Calculated properties

compound  space group  theory  average distance from Br to its 4 nearest neighbors [Å]
Ag2BrCl2Cs  P21/m  DFT-PBEsol  2.767